Calculated properties

According to LDA, the (100) surface of Mo4Cr3 in I4/mmm (7.5 Å film) has a density of states within about 0.2 eV of the Fermi level of 1.049 states/eV per atom.

At the PBEsol level, Cs2NaLuAt6 in Fm-3m, #225 shows a computed widest gap near the Fermi level of 2.432 eV and a computed gap between filled and empty levels of 2.432 eV.